{"compound": "cesium nickel oxide Cs5Ni4O9", "space_group": "Imm2, orthorhombic", "method": "DFT-r2SCAN", "density [g/cm³]": 4.26, "energy above competing phases [meV/atom]": 52, "cohesive energy [eV/atom]": 3.90}
{"compound": "intermetallic HoIn", "space_group": "Pm-3m, cubic", "method": "DFT-r2SCAN", "density [g/cm³]": 9.00, "energy above competing phases [meV/atom]": 9, "states at Fermi level [per eV per atom]": 0.46}
{"compound": "ZnIn2S4", "space_group": "P21", "observed": "ZnIn2S4 ((III)a layered polytype, R3m): density 4.42 g/cm³", "method": "r2SCAN+rVV10", "density [g/cm³]": 4.10, "energy above competing phases [meV/atom]": 112, "cohesive energy [eV/atom]": 3.48}
{"compound": "chalcopyrite CuGaS2", "space_group": "I-42d", "observed": "density 4.35 g/cm³ (chalcopyrite)", "method": "r2SCAN+rVV10", "density [g/cm³]": 4.46, "energy above competing phases [meV/atom]": -69, "cohesive energy [eV/atom]": 4.03}
{"compound": "strontium manganese oxide SrMn3O4", "space_group": "P2_1/m, monoclinic", "method": "r2SCAN+U", "density [g/cm³]": 4.32, "energy above competing phases [meV/atom]": 60}
{"compound": "Rb3(OH)3·2H2O", "space_group": "Pm, monoclinic", "method": "r2SCAN+rVV10", "density [g/cm³]": 3.13, "energy above competing phases [meV/atom]": 11, "cohesive energy [eV/atom]": 3.55}
{"compound": "copper chloride CuCl4", "space_group": "P-1, triclinic", "method": "r2SCAN+rVV10", "density [g/cm³]": 2.90, "energy above competing phases [meV/atom]": 53, "cohesive energy [eV/atom]": 2.39}
{"compound": "CaN2", "space_group": "I4/mmm", "method": "DFT-PBE", "density [g/cm³]": 2.90, "energy above competing phases [meV/atom]": 11, "cohesive energy [eV/atom]": 4.64, "states at Fermi level [per eV per atom]": 0.44}
{"compound": "Cs2PdBr4 (cesium tetrabromopalladate(II))", "space_group": "P4/mmm, tetragonal", "method": "r2SCAN+rVV10", "density [g/cm³]": 4.03, "energy above competing phases [meV/atom]": 21, "cohesive energy [eV/atom]": 3.07}
{"compound": "TlTaF6", "space_group": "Fm-3m", "method": "DFT-r2SCAN", "density [g/cm³]": 3.95, "cohesive energy [eV/atom]": 5.09}
{"compound": "lanthanum magnesium chromium oxide La2MgCrO6", "space_group": "P-1, triclinic", "method": "DFT-r2SCAN", "density [g/cm³]": 6.36, "energy above competing phases [meV/atom]": -8, "cohesive energy [eV/atom]": 6.20}
{"compound": "Zr2NiBe3", "space_group": "P6/mmm", "method": "DFT-r2SCAN", "density [g/cm³]": 5.37, "energy above competing phases [meV/atom]": 71, "cohesive energy [eV/atom]": 4.81, "states at Fermi level [per eV per atom]": 0.72}
{"compound": "Na2PtO3", "space_group": "C2/m", "method": "DFT-r2SCAN", "density [g/cm³]": 7.16, "energy above competing phases [meV/atom]": 6, "cohesive energy [eV/atom]": 4.06}
{"compound": "Ca2B2O5", "space_group": "P-1", "observed": "Ca2B2O5 (P21/c): density 2.85 g/cm³", "method": "DFT-r2SCAN", "density [g/cm³]": 2.75, "energy above competing phases [meV/atom]": 2, "cohesive energy [eV/atom]": 6.48}
{"compound": "SiH3F (fluorosilane)", "space_group": "Cmc2_1, orthorhombic", "method": "rev-vdW-DF2", "density [g/cm³]": 1.22, "energy above competing phases [meV/atom]": 47}
{"compound": "vacancy-ordered double perovskite rubidium hexabromopalladate", "method": "r2SCAN+rVV10", "density [g/cm³]": 4.59, "energy above competing phases [meV/atom]": -82, "cohesive energy [eV/atom]": 2.82}